First-principles data

pristine copper (111) substrate, C atom (bonded to 3 H and O; one of 4 alike) of intact adsorbed Ti(OMe)4, coverage 1.14 per nm²
functional: r²SCAN ΔSCF on r²SCAN+rVV10 geometries
remark: not checked against measurements
initial-state part of the C 1s shift (relative to C bonded to 3 H and O in gaseous Ti(OMe)4, after adding the adsorbate-free surface's work function): 1.34 eV

α-cristobalite SiO2(101) with 4.9 single silanols per nm², band of the rock of CH3 bonded to Si (mixed with the antisymmetric Si-C stretch of CH3 bonded to Si; the 2nd highest in wavenumber of 3 such; 2 modes per cell) at the reacting site before the step O-SiMe3* + MgCp2 → O-Mg(C5H5)* + Si(C5H5)Me3 (earlier: SiMe3(NMe2) binds at O-H and loses NMe2 as HNMe2), 1.6 nm² cell
functional: r²SCAN+rVV10
remark: such values missed their lab check in r2SCAN+rVV10
harmonic freq. (intensity-weighted avg.): 763 cm-1
ν̃_harm with H replaced by ²H: 621 cm-1

surface reaction HfF4* + SiCl3* → HfF3* + SiCl3F* on the Si-terminated HfSi(210) surface (axes b < c < a)
functional: RPBE//rev-vdW-DF2
remark: further bonds break past the saddle; the top lies below the separated reactants or products
reaction barrier referenced to the separately adsorbed reactants: 1.58 eV

AlAs, sulfur interstitial migration, path: the lowest for long-range travel, charge 0
functional: DFT-r2SCAN
remark: not checked against measurements
lowest eigenvalue of the saddle-point elastic dipole tensor relative to the orientation-averaged ground state (positive for lattice expansion): -5.0 eV
intermediate principal value of the saddle-point elastic dipole tensor relative to the orientation-averaged ground state (positive = expansive): 4.1 eV
largest principal value of the saddle-point elastic dipole tensor relative to the orientationally averaged ground-state dipole tensor (positive for lattice expansion): 5.0 eV

NH2/NH-terminated β-Si3N4(0001) with 6.0 NH2 nm⁻² and 6.0 NH nm⁻², O atom (in C2CoNO3; bonded to C; one of 2 alike) of the adsorbed product of the step Co(CO)3(NO) → Co(CO)2(NO)* + CO, coverage 0.67 per nm²
functional: HSE06 ΔSCF on r²SCAN+rVV10 geometries
remark: its lab check passed, but had no case like this; the product may have lower forms; less sure, as electrons probably drifted into a level that the hole pulls down
binding energy E_b of the oxygen 1s level with respect to the vacuum level of the surface without adsorbates (calibrated to one measured line): 537.45 eV

non-crystalline In–Ga–Zn oxide with [In]:[Ga]:[Zn] = 2:1:3, O atom (bonded to 1 In and 3 Zn at 1.92 to 2.20 Å), defect-free, quenched sample 4
functional: LAK on r²SCAN geometries
remark: such values missed their lab check; a learned potential made the glass
oxygen-17 quadrupolar coupling C_Q: 1.78 MHz

wurtzite AlN (space group P63mc), Hf on Al's site next to Y on Al's site, charge -1, spin 1, about Cs symmetry, nucleus: Al with 4 N at 1.82 to 1.90 Å, 5.47 Å from the atom with the most spin, mean of 2 alike
functional: DD-PBE0 on HSE06 geometries
remark: the sign means little, as η is near 1
²⁷Al nuclear quadrupole coupling constant (NQCC): -4.37 MHz

transition state for diffusion of C into the Al-terminated γ-TiAl(110) surface, indices of the four-atom cell, 1.5 C atoms/nm², between its most stable site on the surface and that up to 2.15 Å deep
functional: rev-vdW-DF2
Δz of C from the topmost clean-surface atoms (positive outward): -1.75 angstrom
C–Al nearest-neighbour distance: 1.94 angstrom
C–Ti nearest-neighbour distance: 1.99 angstrom
partial charge on C from Bader analysis: -2.54 e

4H-SiC (space group P6_3mc, No. 186), pair made of a silicon antisite on the carbon site and interstitial fluorine, on the quasi-cubic site of C, net spin 0 μB at charge +3 and 1 μB at charge +2
functional: HISS
remark: one charge is never the lowest (negative U); this method missed its lab check
(3+/2+) level relative to the valence band maximum: 1.31 eV
(3+/2+) level's depth below the conduction band minimum: 2.37 eV

sapphire (Al2O3), pair made of substitutional germanium on the aluminum site and substitutional magnesium on the aluminum site, charge -1, spin 1/2, about C3 symmetry, nucleus: O with 4 Al at 1.83 to 2.00 Å, 4.22 Å from the atom with the most spin, mean of 3 alike
functional: DD-PBE0 on HSE06 geometries
remark: this charge is never the stable one
¹⁷O Fermi contact term: -6.03 MHz
¹⁷O anisotropic hfi parameter (A∥ − a)/2: -0.79 MHz
¹⁷O NQCC: 2.19 MHz
integrated spin magnetization in the atom's Voronoi volume: 0.005 electrons

Ge, pair made of substitutional tin and interstitial fluorine, at the measured lattice, charge +1
functional: DFT-r2SCAN
Ge Bader charge averaged over 2 atoms located 4.0 Å from the center of the defect: 0.00 e
Ge Bader charge averaged over 2 atoms located 4.3 Å from the center of the defect: 0.01 e
Ge Bader charge averaged over 3 atoms located 4.4 Å from the center of the defect: 0.00 e
Ge Bader charge (one atom, 4.5 Å from the defect center): 0.01 e
Ge Bader charge (one atom, 4.6 Å from the defect center): 0.01 e
Ge Bader charge (one atom, 4.8 Å from the defect center): 0.01 e

Fe replacing In, plus added H, near the interface of an amorphous HfO2 layer on amorphous In2O3, 3.0 Å into the amorphous In2O3 from interface 1
functional: DFT-HSE06
remark: one site in one model; not checked against measurements
binding energy relative to interstitial H 4.9 Å into amorphous In2O3, bound positive, Fermi level at the amorphous In2O3 conduction band edge: 0.27 eV

gas-phase protolytic ligand exchange between Al(CH3)2Cl and CH3C(O)OH forming Al(CH3C(O)O)(CH3)2 and HCl
functional: transition-state theory with Eckart tunneling on ωB97M-V//ωB97X-D3(BJ)
remark: this method missed its lab check on rates; overstated, as the saddle lies below the reactants
log10 of the fraction of collisions leading to reaction at 100 °C (high-pressure limit): -2.5
log10 of the fraction of collisions leading to reaction at 200 °C (high-pressure limit): -3.1
log10 of the fraction of collisions leading to reaction at 300 °C (high-pressure limit): -3.4
log10 of the fraction of collisions leading to reaction at 400 °C (high-pressure limit): -3.6

[AsO2(C6H4O2)]³⁻ trianion in the aqueous phase, trigonal pyramidal, singlet, ligand bound by 1 phenolic O; ligand, in any protonation state: catecholate
functional: B3LYP-D4/C-PCM with 12 explicit outer waters
⟨r(As–O_phenolic)⟩: 1.955 angstrom
d_avg(As=O): 1.750 angstrom
number of hydrogen bonds accepted from the solute by outer-shell water molecules: 0.00
number of HOH···solute hydrogen bonds from the outer waters: 10

non-crystalline In–Ga–Zn oxide with [In]:[Ga]:[Zn] = 1:3:6, Zn atom (bonded to 4 O at 1.97 to 2.09 Å), defect-free, quenched sample 7
functional: r²SCAN with semicore states
remark: such values missed their lab check; a learned potential made the glass
zinc-67 quadrupolar coupling C_Q: 25.5 MHz

Si, pair made of substitutional germanium and substitutional selenium, net spin 0 μB at charge +2 and 1 μB at charge +1
functional: HISS
remark: such values missed their lab check
E_em^vert (e⁻ capture, initial q = +2): 0.57 eV
vertical photoionisation energy for electron release from charge state +1: 0.64 eV
E_em for hole capture at q = +1 (vertical, if radiative): 0.78 eV
vertical photoionization energy for hole emission from charge state +2: 0.85 eV

the reaction cyclo[C(CH3)N(CH3)SiH2N(CH3)]* → cyclo[C(CH3)N(CH3)SiHN(CH3)]* + H* on Ni/Si-terminated NiSi(010) (axes b < a < c)
functional: RPBE//rev-vdW-DF2
reaction barrier measured from the adsorbed reactant: 0.41 eV

m-WO3(001), clean before modification, with 3.7 O nm⁻² converted to 2 Br each, 1.08 nm² cell
functional: r²SCAN+rVV10
q_Br from Bader charge analysis, averaged over added Br with 1 W in the first coordination shell: -0.38 e
mean Br-W bond length for added bromine bonded to 1 W: 2.476 angstrom

bare m-HfO2(001) surface, surface Hf atom (bonded to 5 O, and to O of the adsorbate; 1.3 Å below the adsorbate-free surface's top heavy atom) beside intact adsorbed Mo(CO)6, coverage 0.95 per nm²
functional: HSE06 ΔSCF on r²SCAN+rVV10 geometries
remark: its lab check passed, but had no case like this; the surface is metastable, as it has a lower form; a bond of the surface opens; less sure for a transition metal in a compound
Hf 4f7/2 binding energy shift relative to the substrate peak: -0.08 eV

AbC AcB-stacked SnSSe on SnSe2, with SnSSe ordered Se-Sn-S from the bottom, sites lettered from the bottom, anions in capitals, strained to a common lattice
functional: HSE06-D3(BJ) on r²SCAN+rVV10 geometries
remark: not checked against measurements
Δφ (electrostatic potential in vacuum, above minus below): -307.7 mV

rutile SnO2 (space group P42/mnm), Ag on Sn's site, net spin 0 μB at charge +1 and 1 μB at charge 0
functional: r²SCAN + one-dimensional multiphonon theory with HSE06 coupling
remark: from an extrapolated curve; other routes probably dominate; such values missed their lab check badly, and real capture can be far faster
direct multiphonon-emission cross section for conduction-band electron capture at room temperature, q = +1: 1.2e-16 cm²

reaction Rh(acac)(CO)2* → Rh(CH3C(O)CHC(CH2)O)(CO)2* + H* on Rh(111) precovered with 6.4 CH3 per nm², 1.57 nm² cell, acac: acetylacetonate
functional: RPBE//rev-vdW-DF2
remark: the barrier may be too high, as the path starts above the reactants' lowest state; any barrier to entering the layer is left out
saddle-point energy with respect to the gaseous reactant: 2.11 eV

surface decomposition of AlH3Cl* to AlH3* + Cl* on the Al termination of Ni2Al3(10-11)
functional: rev-vdW-DF2
remark: this method missed its lab check
reaction barrier measured from the adsorbed reactant: 0.28 eV

N2H4 on the (0001) face of ruthenium precovered by 1,3-cyclohexadiene at 1.9 per nm², 1.59 nm² cell, chd: 1,3-cyclohexadiene
functional: RPBE//rev-vdW-DF2
remark: the same calculation in rev-vdW-DF2 missed its lab check on clean surfaces; the clean surface's cell may differ in width
ΔE_ads relative to the clean surface (positive = weaker adsorption): 0.58 eV

HfN (space group Fm-3m, No. 225), niobium interstitial migration
functional: DFT-r2SCAN
net atomic charge of Nb from Bader analysis, lowest-energy state: 0.62 e
μ(Nb) in the lowest-energy state: 0 μB
defect-induced volume change upon relaxation, lowest-energy state: 28.3 Å^3
closest Nb-N contact in the lowest-energy structure: 2.06 angstrom
closest Nb-Hf contact in the lowest-energy structure: 2.25 angstrom

interstitial O near the a-La2O3/a-SiO2 interface, 5.3 Å into the amorphous La2O3 from interface 1, bonded to 3 La + 1 O at charge +2, bonded to 4 La at charge -2
functional: TASK
remark: one site in one model; the same calculation in HSE06 missed its lab check
U_eff (q = +1): -1.09 eV

reaction HCOOH* → HCO* + OH* on Ir(111) precovered with 2.5 Me-amd per nm², 1.61 nm² cell, Me-amd: N,N'-dimethylacetamidinate
functional: rev-vdW-DF2
remark: not checked against measurements
reaction energy with each species adsorbed separately: 0.20 eV

pristine Mo(110) slab, gain peak (mostly the antisymmetric C-H stretch of CH3 bonded to C) in the infrared difference spectrum (after less before, reacting groups only, field normal to the surface, 20 cm-1 line width) of the step AlMe2(OiPr) → AlMe(OiPr)* + Me*, 1.1 nm² cell
functional: r²SCAN+rVV10
remark: not checked against measurements; the product may have lower forms
IR intensity increase ΔI per cell, as one line of the same peak height: 10 km/mol

Sb-doped cubic SrTiO3 (Pm-3m) with 3.7% of the Ti sites substituted (6.2×10²⁰ cm⁻³), periodic array of neutral dopants, at the undoped r2SCAN lattice, no spin-orbit coupling
functional: TASK on r²SCAN geometries
remark: not checked against measurements; forms that distort the whole host were lower
free electrons per dopant: 1

a shorted capacitor of polar (Pca21) HfO2 (111) between Cr(111) electrodes, 6 cation planes thick, bcc Cr strained to fit the film, abrupt single-domain model, polarization counted from cubic fluorite
functional: RPBE on r²SCAN+rVV10 geometries
remark: the same calculation in r2SCAN+rVV10 missed its lab check; the electrode is strained by up to 5.6%; sensitive to spin; includes any change in the interface's bonding
switching-induced shift of the electron injection barrier (P away from minus toward the electrode): -0.43 eV

the intermediate in the aqueous cleavage of the Si-H bond of Si(SiH3)(OH)2-H (a cluster model of silicon) by HF with H3O⁺, 3 further explicit waters, etchant at 1 mol/L, its parts already together, associative path; at this point: adduct
functional: B3LYP-D4/C-PCM
silicon–hydrogen separation along the bond to the leaving group: 1.476 angstrom
internuclear separation R(Si–F) of the new bond: 1.701 angstrom
angle between the newly formed bond and the leaving-group bond: 95 °

monoclinic ZrO2 (space group P2_1/c, No. 14), pair made of substitutional hafnium on the zirconium site and substitutional titanium on the zirconium site, charge -1, spin 1/2, about C1 symmetry, nucleus: O with 2 Zr at 2.04 to 2.06 Å and 1 Ti at 2.06 Å, 2.06 Å from the atom with the most spin
functional: PBEsol on HSE06 geometries
¹⁷O Fermi contact term: 2.50 MHz
¹⁷O anisotropic hfi parameter (A∥ − a)/2: -1.03 MHz
¹⁷O NQCC: -0.66 MHz
integrated spin magnetization in the atom's Voronoi volume: 0.000 electrons